DFT results

| Formula | Symmetry | Case | Functional | Remark | Result |
|---|---|---|---|---|---|
| ordered AlP0.25As0.5Sb0.25 | Pm | - | PBE+D3(BJ) | - | harmonic mean of the directional hole effective masses 0.364 mₑ |
| Pb2SrCaTi4O12 | I4/mmm | - | PBE+U | doubtful | harmonic mean of the directional hole effective masses 1.364 mₑ |
| Bi2PbZrO6 | Pmm2 | - | SCAN | doubtful | harmonic mean of the directional hole effective masses 1.170 mₑ |
| Sr3Ti2HfO9 | P4/mmm | - | PBE | - | harmonic mean of the directional hole effective masses 1.443 mₑ |
| F6LiNa5 | C2/m | uniaxially strained by -0.5% along [100] | PBEsol | doubtful | harmonic mean of the directional hole effective masses 2.449 mₑ |
| Al2GaIn3N6 | P3m1 | - | vdW-DF-C09 | - | harmonic mean of the directional hole effective masses 0.335 mₑ |
| ordered W0.5Mo0.5Se2 | - | freestanding sheet, isotropic in-plane strain of +2% | WC | - | harmonic mean of the directional hole effective masses 0.502 mₑ; energy difference ΔE with respect to the unstrained lattice 10.30 meV per atom; mean normal membrane stress (tension positive) 2.707 N/m |
| OsSSb | P21/c | uniaxially strained by +1.5% along [100] | PBEsol | - | harmonic mean of the directional hole effective masses 0.557 mₑ; energy difference ΔE with respect to the unstrained lattice 3.104 meV per atom; tension-positive uniaxial stress 3.631 GPa |
| ordered WS1.5Te0.5 | Pmc21 | uniaxial ε_[100] = -3.6%, ε_⊥ = 0 | PBE | - | harmonic mean of the directional hole effective masses 1.083 mₑ |
| Pt2S2Se4Ti | - | freestanding sheet, uniaxially strained by +1% along a shortest lattice vector | LDA | - | harmonic mean of the directional hole effective masses 0.321 mₑ |
| ordered HfSn0.5Si0.5O4 | I-4m2 | +1.5% isotropic strain within the (001) plane | LAK | - | harmonic mean of the directional hole effective masses 3.774 mₑ; energy difference ΔE with respect to the unstrained lattice 5.248 meV per atom; ⟨σ_∥⟩ (tension positive) 5.182 GPa |
| GeBi4Te7 | P-3m1 | at 4 GPa | r2SCAN | - | harmonic mean of the directional hole effective masses 0.030 mₑ |